monoclinic CaClFeO2 in C2/m, (100) surface, 4.7 Å thick film by hybrid DFT (HSE06) (remark: not the ground state; doubtful) → electron affinity 4.86 eV
cubic AgCl6PdTl2 in Fm-3m, Pb on the Tl site, 1/8 substitution by PBEsol+DMFT → largest lasting moment of a d shell in the paramagnet 0.373 μB, largest instantaneous moment of a d shell 1.070 μB
hexagonal Au3CaZn3 in P6_3/m, (0001) surface, 10.5 Å thick film by DFT (LDA) (remark: doubtful) → density of states within about 0.2 eV of the Fermi level 0.296 states/eV per atom
orthorhombic Ag5Al in Cmmm, (010) surface, 12.1 Å thick film by SOGGA (remark: doubtful) → density of states within about 0.2 eV of the Fermi level 0.268 states/eV per atom